Calculated properties

formula  space group  theory  min. optical phonon freq. at Γ (imag. as negative) [cm-1]
AlPdAu6  I4/mmm  DFT-PBEsol  51.88